We ran scalar-relativistic CCSD(T) on a free pair of neutral neon and palladium atoms (most stable electronic state found, E = 0 for the dissociated atoms) (remark: not checked against measurements) and found that its interaction energy at a separation of 1.2 Å is 28.81 eV, its interaction energy at a separation of 1.3 Å is 18.00 eV, its interaction energy at a separation of 1.4 Å is 11.22 eV, its interaction energy at a separation of 1.5 Å is 6.972 eV, its interaction energy at a separation of 1.6 Å is 4.336 eV and its interaction energy at a separation of 1.8 Å is 1.715 eV.
When the etch step (*Si)SiH(OH)2 → *SiH + Si(OH)2(g) (Si(OH)2 leaving) on Si(111) with every top Si atom bearing a single H (simulation cell with a 1.15 nm² cross-section parallel to the surface) is calculated with ωB97M-V//r2SCAN+rVV10 (remark: r2SCAN+rVV10 missed its lab check on desorption), the energy of reaction with the products at infinite separation is 1.50 eV and the desorption energy of the product molecule is 0.21 eV.
When the gas-phase dissociative ionization e⁻ + Ti(NHMe)(OMe)3 → Ti(NHMe)(OMe)2⁺ + OCH3 + 2 e⁻ is calculated with B2GP-PLYP-D3(BJ)//ωB97X-D3(BJ) (remark: not checked against measurements), the thermochemical onset at 0 K is 10.31 eV.
When an O atom (neighbours Zn at 1.99 Å (which has 4 O), In at 2.01 Å (5 O), In at 2.18 Å (6 O); 3.32 Å from the defect) at an O vacancy (charge 0; the missing O was bonded to 1 In and 3 Zn; nearest metals Zn at 1.6 Å, In at 1.7 Å, Zn at 1.8 Å, Zn at 2.8 Å and Zn at 3.3 Å) in amorphous InGaZnO4 (1 eV broadening, energy scale calibrated to ZnO's measured peak) is calculated with r2SCAN with half a core hole (remark: not checked against measurements; a learned potential made the glass; includes a lasting rearrangement of the glass), the O K-edge XANES peak height (absolute cross section, peak 1 of 4) is 1.11 Mb, the peak absorption cross section at the oxygen K edge (2nd peak out of 4) is 0.75 Mb, the photoabsorption cross-section σ at the 3rd of 4 O K-edge peaks is 0.73 Mb and the absolute height of the 4th of 4 oxygen K-edge XAS peaks is 0.68 Mb.
We ran HSE06 ΔSCF on r2SCAN+rVV10 geometries on an I atom (in a molecule with no bond to the surface; accepting 2 H bonds from O) of intact adsorbed SiH2I2 on amorphous Al2O3 with 7.2 OH per nm² (coverage 0.90 per nm²) (remark: not checked against measurements; one small patch, and a learned potential made the glass; the surface is metastable, as it has a lower form; partly dissociated, with a bond stretched by over 18%; a bond of the surface opens) and found that its I 3d5/2 CLS vs. Si-bonded I in gas-phase SiH$_2$I$_2$ is -2.98 eV.
When an N atom (in a molecule with no bond to the surface; bonded to 2 C and Hf; accepting an H bond from O; one of 4 alike) of intact adsorbed Hf(NEt2)4 on α-cristobalite SiO2(101) with 4.9 single silanols per nm² (coverage 0.61 per nm²) is calculated with PBEsol ΔSCF on r2SCAN+rVV10 geometries (remark: not checked against measurements; at best metastable, as a reacted form is lower), the core-level N 1s binding-energy shift (relative to N bonded to 2 C and Hf in gaseous Hf(NEt2)4) is 0.29 eV.
When the reaction HfCp(NMe2)3 → C11H22HfN3* + H* (by C-H scission; HfCp(NMe2)3 = (cyclopentadienyl)tris(dimethylamido)hafnium) at a full inhibitor layer of benzenethiol (bound by PhSH → C6H5S* + ½ H2; 5.4 per nm²), less one molecule per cell, on bare (111) face of copper (cell footprint 1.48 nm²) is calculated with r2SCAN+rVV10 (remark: not checked against measurements; a product has no bond to the surface, and might desorb; a surface atom is drawn up, over an unknown barrier), the reaction energy to the adsorbed products, relative to the separated reactants is 0.72 eV.
We ran r2SCAN-D4//ωB97X-D3(BJ) on the WCl$_5$⁺ + AsH$_3$ + 2e⁻ channel in electron ionization of gas-phase WCl$_5$(AsH$_3$) (remark: not checked against measurements) and found that its thermochemical onset at 0 K is 8.78 eV.
We ran rev-vdW-DF2//r2SCAN+rVV10 on the reaction IiPr → C9H15N2* + H* (by C-H scission, on the surface's metal atoms; IiPr = 1,3-diisopropylimidazol-2-ylidene) on clean (100) surface of TiN (cell footprint 1.16 nm²) (remark: r2SCAN+rVV10 missed its lab check on barriers) and found that its transition-state energy relative to the separated reactants is 0.13 eV.
We ran optB88-vdW//rev-vdW-DF2 on the reaction CCCC* → 2 C2* on Rh(211) (remark: the same calculation in rev-vdW-DF2 missed its lab check) and found that its activation energy (E$_a$) relative to the adsorbed reactant state is 0.72 eV.
When a C atom (in CH3S; bonded to 3 H and S) of reacted MeSH (split into CH3S (on Co) and H (on Co)) on bare Co(0001) (coverage 1.19 per nm²) is calculated with PBEsol ΔSCF on r2SCAN+rVV10 geometries (remark: not checked against measurements; other products may be lower), the core-level C 1s binding-energy shift (relative to C bonded to 3 H and S in gaseous MeSH, after adding the adsorbate-free surface's work function) is -1.73 eV.
When an O atom (bonded to 4 Zn; 3.66 Å from the defect) at interstitial H (charge -1; as a hydroxyl; nearest metals Zn at 2.4 Å, Zn at 2.6 Å, Zn at 2.7 Å, Zn at 2.7 Å and Zn at 2.9 Å) in amorphous indium-zinc oxide (1:1 In:Zn) is calculated with LAK on r2SCAN geometries (remark: such values missed their lab check; a learned potential made the glass; it may ionize in a larger cell; metals trap two of the electrons, and in HSE06 such forms are almost never as stable as charge +1; includes a lasting rearrangement of the glass), the ¹⁷O quadrupole coupling C_Q (eQV_zz/h) is -1.60 MHz.